First-principles data

We ran LAK on r2SCAN geometries on a Ga atom (bonded to 5 O at 1.90 to 1.95 Å) in amorphous mixed oxide of indium, gallium and zinc in the atomic proportions 1:2:1 (quenched structure 3, no defects) (remark: such values missed their lab check; a learned potential made the glass) and found that its ⁷¹Ga quadrupolar coupling constant C_Q is 22.8 MHz.
We ran RPBE//rev-vdW-DF2 on the splitting of surface-bound HCl into surface-bound Cl and H atoms on (101̄1)-oriented, Si-terminated hexagonal MoSi₂ and found that its E_TS − E_IS, with the adsorbed reactant as initial state is 0.36 eV and its energy of the activated complex relative to the reactant in the gas phase is 0.38 eV.
When the gas-phase reaction PMe2(iPr) → PMe2 + iPr is calculated with a collision-limit estimate on ωB97M(2)//PBE0-D3(BJ) (remark: not checked against measurements), the upper bound on log10(k∞/s⁻¹) at 200 °C is -12.4, the upper bound on log10(k∞/s⁻¹) at 300 °C is -6.7 and the upper bound on log10(k∞/s⁻¹) at 400 °C is -2.8.
We ran ωB97M-V//ωB97X-D3(BJ) on the gas-phase dissociation Mo(PhEt) → Mo + PhEt (PhEt: ethylbenzene) (remark: not checked against measurements) and found that its energy required to break the bond at T = 0 K is 1.23 eV.
We ran ωB97X-D3(BJ) on the gas-phase protolysis Mo(CH2CHCH2)Cp(CO)2 + N2H4 → Mo(CH2CHCH2)(NH2NH)(CO)2 + CpH and found that its molar reaction entropy Δ_rS at T = 298 K and p = 1 bar is 24.2 J/(mol K) and its ΔZPE of reaction is -6.1 kJ/mol.
When an H atom (neighbours In at 1.83 Å (which has 4 O), In at 1.98 Å (5 O); nearest O at 2.44 and 2.54 Å) at an O vacancy holding two H (charge 0; as two H on metals; the missing O was bonded to 4 In; nearest metals In at 2.1 Å, In at 2.1 Å, In at 2.3 Å, In at 2.5 Å and In at 3.5 Å) in amorphous In-Zn oxide (In:Zn = 1:1) is calculated with LAK on r2SCAN geometries (remark: such values missed their lab check, which had only other elements; a learned potential made the glass; includes a lasting rearrangement of the glass), the nuclear quadrupole coupling constant C_Q of ²H is 0.068 MHz and the electric-field-gradient (EFG) asymmetry η is 0.13.
When an ordered monolayer of the carboxylic acid C3H6O2 (R-COOH → RCOO* + H*, R = ethyl, H* on a surface anion) on pristine (101) face of TiO₂ in the anatase structure is calculated with r2SCAN+rVV10 on rev-vdW-DF2 geometries (remark: not checked against measurements; a small difference, which magnifies errors; at one density or more, protons moved, so the layer isn't quite the equation's product), the ΔE per added molecule (3.45 → 5.17 molecules/nm², ΔE < 0 favorable) is -1.2 eV.
When gaseous SiH(SiH3)2 (name: hydridobis(silyl)silicon) is calculated with ωB97M-V without VV10//ωB97X-D3(BJ) (remark: not checked against measurements), the rotationally averaged electronic polarisability in the static limit is 14.4 Å3.